Calculated properties

Q: What does PBEsol give for monoclinic MgTe2Zn [Cm]?
A: The density is 4.691 g/cm³, the mean distance to the nearest neighbour is 2.669 Å, the lattice constant a is 16.30 Å, the lattice constant b is 4.394 Å, the lattice constant c is 7.684 Å and the β of the conventional cell is 117.4 °.

Q: What does MACE-MPA-0 (machine-learned potential) give for TaRuO4 [P21/c]?
A: The bulk modulus is 250 GPa.